Sn6Au4K (space group Fddd, no. 70) / DFT-r2SCAN / bulk modulus: 64 GPa
PdNiLaSbAs (space group P4/nmm, no. 129) / DFT-r2SCAN / theoretical band-gap energy (incl. SOC): 0.00 eV